CdMg4Te5 (space group No. 82) by DFT-HSE06 → calculated lowest direct bandgap 2.95 eV, calculated SOC-corrected band gap 2.66 eV